Calculated properties

- Ru3B [Cmcm], (110) surface, 5.3 Å film: DFT-PBEsol surface energy 3.73 J/m2
- tetragonal LaTa₂Fe₃ [P4/mmm]: DFT-r2SCAN (remark: doubtful: the cells may be in different spin or electronic states, so their differences needn't come from the stated change) mean distance to the closest neighbouring atom 2.623 Å, closest atom–atom distance 2.502 Å
- BiInNi2O6 [R3], neutral Ni vacancy (site 1 of 2), 40-atom cell, from the pure elements: DFT-PBEsol (remark: doubtful: the cells may be in different spin or electronic states, so their differences needn't come from the stated change) E_form 1.75 eV
- Zr6CN [P-31c], neutral N interstitial, 32-atom cell, from the pure elements: DFT-PBEsol E_form -3.94 eV
- triclinic Ti₂Pd₅ [P1̄], neutral Pd monovacancy (next to 9 Pd and 3 Ti), 28-atom simulation cell, Pd-rich chemical potentials: mBEEF (remark: doubtful: it includes the strain energy of another functional's geometry) E_form 1.72 eV
- trigonal Cr₂SbTe₆ [P3̄1m], (112̄0)-oriented surface, film thickness 7.0 Å: PBEsol+DMFT (remark: not the ground state) maximum PM-phase persistent d-shell moment 2.842 μB, largest instantaneous d-electron local moment 3.237 μB
- MgAuBiTe3 [P21/m], Cd substituting for Mg, 1 in 4: DFT-r2SCAN unit-cell parameter a 8.757 Å, cell parameter along the b axis 4.460 Å, c-axis lattice parameter 9.579 Å, average of the 6 shortest interatomic distances from the doping site 3.051 Å, atomic volume change ΔΩ/Ω_0 1.142 %
- monoclinic ZrW₂MoS₈ [Cm]: r2SCAN+D3(BJ) average DOS within approximately ±0.4 eV of the Fermi level 0.259 states/eV per atom
- tetragonal Sc₄PdIn₃ [P4/mmm], (110)-oriented surface, film thickness 11.6 Å: GAM average DOS within approximately ±0.2 eV of the Fermi level 0.948 states/eV per atom
- Zn2Ge3O8 [C2/m]: DFT-PBEsol Voigt–Reuss–Hill shear modulus 45.04 GPa, E_VRH 123.6 GPa, Poisson's ratio ν_H in the Hill approximation 0.372, longitudinal wave speed c_L in a polycrystal 6.152 km s⁻¹, polycrystalline transverse sound velocity 2.776 km s⁻¹
- CoZnSn, (100) film, about 10 Å thick (on the ordered crystal's own axes), with Fe for the outermost Co: DFT-HSE06 (remark: doubtful: the cells may be in different spin or electronic states, so their differences needn't come from the stated change) average DOS within approximately ±0.2 eV of the Fermi level 0.276 states/eV per atom
- triclinic TiS₂I₂ [P1̄], 2D form, 2L: HLE17 EA 6.42 eV
- Sc2VFeO6 [P21/c]: DFT-HSE06 magnetic moment per atom 0.70 μ_B/atom
- rhombohedral nickel carbide, Cl atom occupying a C lattice site, Cl doping level: 25%: r2SCAN-L average DOS within approximately ±0.4 eV of the Fermi level 0.719 states/eV per atom
- tetragonal ordered Hf₂Ge₀.₅Si₀.₅ [I422], neutral Ge monovacancy, supercell size: 24 atoms: vdW-DF-C09 average DOS within approximately ±0.4 eV of the Fermi level 0.557 states/eV per atom
- NbOBr2 [P-1], sheet, 2 layers: DFT-r2SCAN electron band mass 0.63 m_0
- CsNaLaRuO6 [F-43m]: DFT-PBEsol average DOS within approximately ±0.4 eV of the Fermi level 0.488 states/eV per atom, ΔE_mix vs. Fm3̄m Cs₂LaRuO₆ and Fm3̄m Na₂LaRuO₆ 3.862 meV per atom
- monoclinic Al₂B₅N₇ [C2], Sn atom occupying an Al lattice site, 1 in every 6 substituted: DFT-HSE06 calculated maximum gap around the Fermi energy 4.699 eV, calculated HOMO-LUMO energy gap ΔE_HL 0.000 eV
- cubic ZnCr₂Te₄ [Fd3̄m], neutral Zn monovacancy, relative to the pure elements, supercell of 28 atoms: DFT (LDA) (remark: doubtful: it includes the strain energy of another functional's geometry) E_form 1.00 eV
- orthorhombic Ru₂SnPb₃ [Fmm2]: DFT-r2SCAN bulk modulus K 108 GPa
- cesium bismuth bromide perovskite, Cl atom occupying a Br lattice site (next to 1 Bi), 1 in every 18 substituted: DFT-r2SCAN unit-cell parameter a 8.004 Å, c-axis lattice parameter 10.00 Å, mean nearest-neighbor distance d_NN of the dopant site 2.581 Å, atomic volume change ΔΩ/Ω_0 -0.148 %
- hexagonal ordered ZnS₀.₇₅Se₀.₂₅ [P6₃mc], P atom occupying a Se lattice site, 1 in every 6 substituted: DFT-r2SCAN unit-cell parameter a 3.841 Å, c-axis lattice parameter 25.31 Å, average of the 4 shortest interatomic distances from the doping site 2.304 Å, atomic volume change ΔΩ/Ω_0 -0.605 %
- Y2Cr2CoAl [C2/m]: DFT-PBEsol (remark: doubtful: the cell and its end members may not have kept one structure) ΔE_mix vs. R3̄m Y₂Cr₃Al and R3̄m Y₂Co₃Al 6.805 meV per atom
- Sr₂PdIn₂, (001) thin film, film thickness ~11 Å, plane indexed on the ordered lattice: DFT-HSE06 average DOS within approximately ±0.2 eV of the Fermi level 0.593 states/eV per atom